* PbCdSnS3 (P3m1): LDA (remark: doubtful) effective mass of electrons 0.25 m_e
* NbVFe (Imma, No. 74), biaxially strained by +2.4% in the (010) plane, cell otherwise fixed: MS0 net magnetic moment μ 0.23 Bohr magnetons per atom
* CaMgLa2 (Fm-3m): BLYP calculated band-gap energy 0.00 eV
* ZrHfNi2Ge4 (P4mm): MACE-MPA-0 (machine-learned potential) K$_{0}$ 120 GPa
* WSiC$_{2}$ (Pmn2$_{1}$, No. 31): MACE-MPA-0 (machine-learned potential) ΔE$_{f}$ 0.16 eV/atom
* CsCdInBr2Cl4 (C2): PBEsol (remark: doubtful) hole effective mass (harmonic mean over directions) 5.398 m_e
* RbAu2PS4 (I222): r2SCAN+rVV10 V/N 25.2 A^3/atom
* Sr$_{4}$AgAs (P2/m, No. 10), using the Ba$_{4}$AgAs cell parameters: SOGGA density of states within about 0.2 eV of the Fermi energy 0.825 states/eV per atom
* CaCu$_{2}$GaGe (I4mm, No. 107): PBEsol bulk resistivity at room temperature 19.0 μΩ-cm
* HfTi$_{2}$Ru (P4/mmm, No. 123): PET-OMat-S (machine-learned potential) G$_{Hill}$ 62.02 GPa, Young's modulus E in the Hill approximation 160.9 GPa, elastic stiffness constant C$_{11}$ 251.8 GPa, elastic stiffness constant C$_{12}$ 83.43 GPa, elastic stiffness constant C$_{13}$ 87.93 GPa, elastic stiffness constant C$_{33}$ 181.7 GPa
* Sc$_{2}$InAl$_{2}$N$_{5}$ (R$\bar{3}$m, No. 166), 4 GPa: PBEsol V/N 10.1 A^3/atom
* Ba$_{2}$SrMg$_{2}$Sb$_{4}$ (C2/m, No. 12): PBEsol lowest q = 0 optical phonon frequency ν$_{opt}$ (minus sign if imaginary) 61.63 cm-1